Crystal, Space group, Case, Method, Remark, E_f [eV]
NbAuAl, P63/mmc, "neutral niobium vacancy (V_Nb), 36-atom cell, from the pure elements", MACE-MPA-0 (machine-learned potential), -, 0.86
Ba2Pt3AuGa4, P-4m2, "neutral Pt vacancy (5-fold site), 30-atom cell, from the pure elements", rMS-RPBEl, doubtful: it includes the strain energy of another functional's geometry, 1.75
SrIrGe3, I4mm, "neutral Ir vacancy, 25-atom cell, from the pure elements", PET-OMat-S (machine-learned potential), -, 2.11
Sc5Ir3, P63/mcm, "neutral scandium vacancy (V_Sc) (8-fold site), 32-atom cell, Ir-rich", PBEsol, -, 0.80
Ca2AgZn4Ge3, P-4m2, "neutral silver antisite on the zinc site (Ag_Zn) (site 3 of 3), 30-atom cell, from the pure elements", LDA, doubtful: it includes the strain energy of another functional's geometry, 0.19
MgCd5Se2Te4, P3m1, "neutral cadmium vacancy (V_Cd) (site 5 of 5), 36-atom cell, from the pure elements", PET-OMat-S (machine-learned potential), -, 2.86
Sr2SiS4, Ama2, "neutral S vacancy (5-fold site), 28-atom cell, from the pure elements", PET-MAD-S 1.6 (machine-learned potential), -, 3.73
CaYAgAl, F-43m, "neutral Ag vacancy, 32-atom cell, from the pure elements", HSE06, doubtful: it includes the strain energy of another functional's geometry, 1.13
TlNiGaF6, P312, "neutral Ni interstitial, 27-atom cell, from the pure elements", HSE06, -, 2.59
LaYOs4, F-43m, "neutral yttrium vacancy (V_Y), 48-atom cell, from the pure elements", HSE06, doubtful: it includes the strain energy of another functional's geometry, 4.61
GaAlO3, Cm, "neutral oxygen vacancy (V_O) (site 1 of 9), 30-atom cell, from the pure elements", PBEsol, -, 4.78
Hf3TaRu4, P4/mmm, "neutral ruthenium vacancy (V_Ru) (14-fold site), 32-atom cell, from the pure elements", SCAN+rVV10, doubtful: it includes the strain energy of another functional's geometry, 2.15
Ag3SbSe3, R-3, "neutral helium interstitial (He_i), 28-atom cell, from the pure elements", HSE06, doubtful: it includes the strain energy of another functional's geometry, 0.34
Si7Ge4Sn3, Cm, "neutral tin vacancy (V_Sn) (next to 3 Si and 1 Sn), 42-atom cell, from the pure elements", LAK, doubtful: it includes the strain energy of another functional's geometry, 2.67
CaPd6As4, P-6m2, "neutral As vacancy (6-fold site), 33-atom cell, from the pure elements", HSE06, doubtful: it includes the strain energy of another functional's geometry, 1.28
ZnTiN2 (zinc titanium nitride), I-42d, "neutral zinc antisite on the nitrogen site (Zn_N), 40-atom cell, from the pure elements", AM05, doubtful: it includes the strain energy of another functional's geometry, 5.95
Pt2Cu3, C2/m, "neutral copper vacancy (V_Cu) (site 1 of 2), 30-atom cell, Pt-rich", HSE06, doubtful: it includes the strain energy of another functional's geometry, 1.15
ZrAuZn4, P6/mmm, "neutral zinc antisite on the zirconium site (Zn_Zr), 36-atom cell, from the pure elements", r2SCAN, -, 2.09
Hf5ZrC4N2, P3m1, "neutral carbon antisite on the nitrogen site (C_N) (site 1 of 2), 48-atom cell, from the pure elements", rVV10, doubtful: it includes the strain energy of another functional's geometry, 1.83
InAl3P2As2, Amm2, "neutral aluminum vacancy (V_Al) (site 1 of 2), 32-atom cell, from the pure elements", LDA, doubtful: it includes the strain energy of another functional's geometry, 3.63
Sc5In2GaN8, Cm, "neutral nitrogen vacancy (V_N) (site 6 of 8), 32-atom cell, from the pure elements", SevenNet-l3i5+D3(BJ) (machine-learned potential), -, 2.55
Hf2Co3Si4, P21/c, "neutral cobalt antisite on the hafnium site (Co_Hf), 36-atom cell, from the pure elements", SevenNet-l3i5 (machine-learned potential), -, 2.48
Sc3NiAl5, P31m, "neutral aluminum vacancy (V_Al) (9-fold site), 27-atom cell, from the pure elements", HSE06, doubtful: it includes the strain energy of another functional's geometry, 1.79
RuSeTe, P213, "neutral ruthenium antisite on the tellurium site (Ru_Te), 24-atom cell, from the pure elements", HSE06, doubtful: it includes the strain energy of another functional's geometry, 3.62